Computed values

According to mBEEF, Rb5KSOTe (P4mm) has a formation energy from the elements of -1.09 eV per atom.